formula, symmetry, case, theory, remark, "r_min(N–Y), charge state q = -3 [Å]"
rhombohedral YOF, No. 166, Nᵢ center, DD-RSH-CAM, the guest may have taken a host atom's site, 2.18